Compound & Space group & Case & Method & Remark & Result \\
\hline
ZrTiSe2Te2 & - & neutral Te_Se in a sheet, supercell of 36 atoms & DFT (r2SCAN) & - & electron work function 5.1 eV \\
In7P6As & Imm2 & Si substituting for In (site 3 of 4), 1 in 14 & DFT (r2SCAN) & - & theoretical widest DOS gap near the Fermi level EF 0.825 eV; theoretical ε(lowest unoccupied) − ε(highest occupied) 0.000 eV \\
Ca5ZnO6 & C2/m & Bi substituting for Ca (site 3 of 3), 1 in 20 & hybrid DFT (HSE06) & doubtful: it includes the strain energy of another functional's geometry & ΔE_sub 7.1 eV \\
Ti5Ru4Rh(101) surface & P4/mmm & thickness t = 12.0 Å & DFT (PBEsol) & - & density of states N(E) averaged over approximately EF ± 0.2 eV 0.712 states/eV per atom \\
Ta4Au & - & (001) thin film, thickness ≈ 11 Å, indexed as {110} in the underlying cubic cell, Mo substituted for the outermost Ta & mBEEF & - & electron work function 4.4 eV \\
YPtZnAl2 & I4mm & - & r2SCAN+SOC & - & density of states N(E) averaged over approximately EF ± 0.4 eV 0.463 states/eV per atom \\
GaAlN2 & P4/nmm & neutral V_Al, supercell of 32 atoms & RS-DDH & - & theoretical widest DOS gap near the Fermi level EF 1.833 eV; theoretical ε(lowest unoccupied) − ε(highest occupied) 0.000 eV; total spin magnetic moment of the cell 3 Bohr magnetons; maximum spin magnetic moment on a single atom 0.539 Bohr magnetons \\
AgCo2NiF8 & - & (010) thin film, roughly 10 angstroms thick, using the ordered phase's crystallographic axes, outermost fluorine atoms replaced by bromine & DFT (PBEsol) & - & net magnetic moment μ 0.7 μB/atom \\